MoC [P-6m2, no. 187], Be incorporated on the Mo sublattice by optB86b-vdW on r2SCAN geometries (remark: not checked against measurements) -> solution energy of Be relative to bulk Be and bulk Mo 4.10 eV
MoN [Pnma, no. 62], F bound to the N vacancy, F neighbouring 6 Mo and 2 N, vacancy creation included, F from HF precursor giving off H2, N removed to its elemental phase by r2SCAN+rVV10 on rescaled r2SCAN geometries (remark: not checked against measurements; the defect's cell may have distorted, which slightly raises its energy) -> heat of solution without zero-point correction 2.86 eV, impurity solution energy after r2SCAN zero-point correction 2.80 eV
Ta5N6 [P6_3/mcm, no. 193], Mg incorporated on the Ta sublattice, lowest-energy inequivalent site by optB86b-vdW on r2SCAN geometries (remark: not checked against measurements) -> solution energy of Mg relative to bulk Mg and bulk Ta -1.13 eV
amorphous-phase MgAl2O4, one He atom, lowest-energy interstitial site of one cell, centre 2.47 Å from the nearest pristine host atom, shortest contact with the host He···Al 2.49 Å by PBE0-D3(BJ) on r2SCAN+rVV10 geometries (remark: not checked against measurements; a learned potential made the glass) -> insertion energy (from the gas phase, negative when bound) 0.22 eV